Computed values

Within PBEsol on HSE06 geometries, a Mn–Al defect pair (Mn_Ga–Al_Ga) in wurtzite GaN in P6_3mc (charge +1, spin 3/2, about C1 symmetry, nucleus: Mn with 4 N at 1.87 to 1.93 Å, part of the defect and with the most spin) (remark: not checked against measurements; the sign means little, as η is near 1) is found to have a quadrupole coupling eQVzz/h of ⁵⁵Mn of 66.8 MHz. Within PBEsol on HSE06 geometries, Mn replacing Zr in monoclinic ZrO2 in P2_1/c (charge -1, spin 2, about C1 symmetry, nucleus: Mn with 6 O at 1.89 to 2.28 Å, part of the defect and with the most spin) (remark: not checked against measurements) is found to have a quadrupole coupling eQVzz/h of ⁵⁵Mn of -37.6 MHz.